* a-HfSiO4, reaction Hf-O + CH3OH → Hf-OCH3 + H-O of one molecule with one Hf-O bond, at one 2 Å bond picked for a low transition state, with the attacked Hf bonded to 6 O, and the leaving O to 1 Si and 1 Hf at an angle of 164° to the bond: transition-state theory on r2SCAN+rVV10 (remark: not checked against measurements; a learned potential made the glass; other bonds change too; the search is unsure in glasses with a metal; no tunnelling or back reaction) log10 of the rate per bond in s⁻¹ (in equilibrium with the gas at 1 bar, 400 °C) 8.1, log10 of the rate per bond in s⁻¹ (in equilibrium with the gas at 1 bar, 900 °C) 6.0
* a-GeSe, reaction Ge-Se + NH3 → Ge-NH2 + H-Se of one molecule with one Ge-Se bond, at one 2.4 Å bond picked as typical, with the attacked Ge bonded to 2 Se and 2 Ge, and the leaving Se to 2 Ge at an angle of 96° to the bond: transition-state theory on r2SCAN+rVV10 (remark: not checked against measurements; a learned potential made the glass; other bonds change too; the highest of 2 saddles; rough, as the saddle's unstable mode wasn't resolved; the attacked bond doesn't fully break; no tunnelling or back reaction) log10 of the rate per bond in s⁻¹ (in equilibrium with the gas at 1 bar, 400 °C) -7.6, log10 of the rate per bond in s⁻¹ (in equilibrium with the gas at 1 bar, 900 °C) -2.1
* amorphous SiO2 containing one OH for every six silicon atoms (simulated as Si36O75H6), reaction Si-O + CH3OH → Si-OCH3 + H-O of one molecule with one Si-O bond, at one 1.64 Å bond picked as typical, with the attacked Si bonded to 4 O, and the leaving O to 2 Si at an angle of 132° to the bond: transition-state theory on r2SCAN+rVV10 (remark: not checked against measurements; the glass is a bond-switching model; may be several orders of magnitude too high; leaves out any barrier to the bond's final parting; includes a lasting rearrangement of the glass; no tunnelling or back reaction) log10 of the rate per bond in s⁻¹ (in equilibrium with the gas at 1 bar, 25 °C) -22.5
* a-Zn2SiO4, reaction Si-O + NH3 → Si-NH2 + H-O of one molecule with one Si-O bond, at one 1.64 Å bond picked as typical, with the attacked Si bonded to 4 O, and the leaving O to 1 Si and 2 Zn at angles of 121° and 125° to the bond: transition-state theory on r2SCAN+rVV10 (remark: not checked against measurements; a learned potential made the glass; other bonds change too; the search is unsure in glasses with a metal; the highest of 2 saddles; rough, as the saddle's unstable mode wasn't resolved; a higher saddle may lie on the way; no tunnelling or back reaction) log10 of the rate per bond in s⁻¹ (in equilibrium with the gas at 1 bar, 400 °C) -12.3, log10 of the rate per bond in s⁻¹ (in equilibrium with the gas at 1 bar, 900 °C) -5.1
* a-ZnSnO3, reaction Sn-O + NH3 → Sn-NH2 + H-O of one molecule with one Sn-O bond, at one 1.96 Å bond picked for a low transition state, with the attacked Sn bonded to 5 O, and the leaving O to 1 Sn and 2 Zn at angles of 110° and 112° to the bond: transition-state theory on r2SCAN+rVV10 (remark: not checked against measurements; a learned potential made the glass; other bonds change too; the search is unsure in glasses with a metal; rough, as the saddle's unstable mode wasn't resolved; the attacked bond doesn't fully break; includes a lasting rearrangement of the glass; a higher saddle may lie on the way; no tunnelling or back reaction) log10 of the rate per bond in s⁻¹ (in equilibrium with the gas at 1 bar, 400 °C) -3.7, log10 of the rate per bond in s⁻¹ (in equilibrium with the gas at 1 bar, 900 °C) -0.3
* amorphous GeSe2, reaction Ge-Se + HBr → Ge-Br + H-Se of one molecule with one Ge-Se bond, at one 2.39 Å bond picked for a low transition state, with the attacked Ge bonded to 4 Se, and the leaving Se to 2 Ge at an angle of 103° to the bond: transition-state theory on r2SCAN+rVV10 (remark: not checked against measurements; a learned potential made the glass; the highest of 3 saddles; a higher saddle may lie on the way; counted from a lower form of the glass; no tunnelling or back reaction) log10 of the rate per bond in s⁻¹ (in equilibrium with the gas at 1 bar, 400 °C) 4.2, log10 of the rate per bond in s⁻¹ (in equilibrium with the gas at 1 bar, 900 °C) 5.0
* hydrogenated amorphous silicon, with 10% H (modelled as H12Si108), reaction Si-Si + H2S → Si-SH + H-Si of one molecule with one Si-Si bond, at one 2.41 Å bond picked as typical, with the attacked Si bonded to 4 Si, and the leaving Si to 4 Si at angles of 90°, 107° and 118° to the bond: transition-state theory on r2SCAN+rVV10 (remark: not checked against measurements; a learned potential made the glass; some cells of the glass have a lower form; may be several orders of magnitude too high; no tunnelling or back reaction) log10 of the rate per bond in s⁻¹ (in equilibrium with the gas at 1 bar, 25 °C) -21.1
* borophosphosilicate glass with three B and two P to 14 Si (modelled as Si28B6P4O75), reaction Si-O + H2S → Si-SH + H-O of one molecule with one Si-O bond, at one 1.66 Å bond picked for a low transition state, with the attacked Si bonded to 4 O, and the leaving O to 1 P and 1 Si at an angle of 123° to the bond: transition-state theory on r2SCAN+rVV10 (remark: not checked against measurements; the glass is a bond-switching model; other bonds change too; includes a lasting rearrangement of the glass; no tunnelling or back reaction) log10 of the rate per bond in s⁻¹ (in equilibrium with the gas at 1 bar, 400 °C) -3.2, log10 of the rate per bond in s⁻¹ (in equilibrium with the gas at 1 bar, 900 °C) 0.4